Ag2 Cr1 O2 (P-3m1) | r2SCAN+U | elastic shear modulus 41.7 GPa | Young modulus 114 GPa | Poisson ratio (ν) 0.36 | mass density 7.61 g/cm^3 | inverse volume compressibility 138 GPa | universal anisotropy index A^U 5.1
Au2 Ca1 La1 (P2_1/m) | r²SCAN | smallest gold–gold separation d_min 3.00 angstrom | distance between the nearest calcium and gold atoms 3.08 angstrom | distance between the nearest lanthanum and gold atoms 3.13 angstrom
Ag1 Au9 Pd2 (P4/mmm) | r²SCAN | N(EF) with SOC 0.36 per eV per atom
Cu1 Mg1 Pt6 (Fm-3m) | r²SCAN | volume per atom 14.8 Å³ per atom
ZnAl2B28 (P1) | r²SCAN | electron density-of-states effective mass 1.6 m_e | 300 K effective density of conduction-band states NC 5.1e+19 cm⁻³ | energy separation to the next conduction band 0.45 eV | hole effective mass 1.1 m_e | hole DOS mass mdh 2.2 m_e | valence-band effective DOS at 300 K 8.2e+19 cm⁻³
Ag1 F6 Na1 Rh1 (P4_2nm) | r²SCAN | calculated electronic band gap 0.00 eV
Ag5 Th1 (F-43m) | r²SCAN | mean Bader charge on thorium atoms 1.80 e | mean Bader charge on silver atoms -0.36 e
Ga1 Ge7 Hf4 (I-4m2) | r²SCAN | smallest germanium–germanium separation d_min 2.62 angstrom | distance between the nearest gallium and germanium atoms 2.66 angstrom | distance between the nearest hafnium and germanium atoms 2.73 angstrom
As2 Au1 Pd8 (C2/m) | r²SCAN | ΔHf -0.26 eV per atom
Ca2 Hf3 S8 (C2/m) | r²SCAN | distance between the nearest hafnium and sulfur atoms 2.47 angstrom | distance between the nearest calcium and sulfur atoms 2.82 angstrom
Al1 Au3 Pd3 (Cmmm) | r²SCAN | density of states at the Fermi energy 0.27 per eV per atom
Ba2 Bi2 Mn3 O2 (I4/mmm) | r²SCAN | elastic shear modulus 33.2 GPa | Young modulus 82.3 GPa | Poisson ratio (ν) 0.24 | mass density 7.19 g/cm^3 | inverse volume compressibility 51.2 GPa | universal anisotropy index A^U 0.45
LaY2NpO8 (P2/m) | HSE | calculated minimum vertical gap between the valence and conduction bands 1.62 eV | calculated fundamental gap including spin–orbit effects 1.19 eV | calculated lowest direct bandgap including spin-orbit interaction 1.44 eV
La1 O1 P1 Pd1 (P4/nmm) | HSE | calculated electronic band gap 0.00 eV
ScRuPdAl (P4mm) | r²SCAN | interband part of Im ε(ω) at a photon energy of 0.5 eV 33 | interband part of Im ε(ω) at a photon energy of 0.75 eV 38 | interband part of Im ε(ω) at a photon energy of 1 eV 45 | interband part of Im ε(ω) at a photon energy of 1.25 eV 34 | interband part of Im ε(ω) at a photon energy of 1.5 eV 28 | interband part of Im ε(ω) at a photon energy of 2 eV 16
Au2 Ba1 Ca1 In2 (P-3m1) | r²SCAN | number of electrons in occupied 5p states per In atom 2.7 | mean energy of the filled indium 5p states measured from the Fermi level -2.03 eV